Simulation summary

| formula | case | functional | remark | O vacancy filling energy relative to ½Cl$_2$ (q = 0 empty, q = +1 filled, E$_F$ at the CBM, negative if exothermic) [eV] | O vacancy filling energy relative to ½Cl$_2$ (q = +2 empty, q = +1 filled, E$_F$ at the CBM, negative if exothermic) [eV] |
|---|---|---|---|---|---|
| Cl on O's site in amorphous In-Ga oxide (In:Ga = 1:5) | at an O site originally bonded to Ga at 1.87 Å, Ga at 1.91 Å, Ga at 1.92 Å | DD-PBE0 | a learned potential made the glass; not checked against measurements; one site in one model; includes a lasting rearrangement of the glass | -1.29 | -1.93 |
| Cl_O defect in a-In-Ga-Zn-O with a cation ratio of In:Ga:Zn = 1:3:2 | oxygen position formerly bound to one gallium (1.82 Å) and three zinc atoms (1.99, 2.00, 2.02 Å) | DFT (r2SCAN) | a learned potential made the glass; not checked against measurements; one site in one model | -1.88 | -1.74 |